With DFT (r2SCAN), we obtain for the samarium copper antimonide SmCuSb$_{2}$ (space group P4/nmm) an atomic volume of 23.5 Å³ per atom.
With DFT (r2SCAN), we obtain for the (211) surface of Th2Ir6B (space group Fm-3m) a surface energy γ of 2.18 J/m².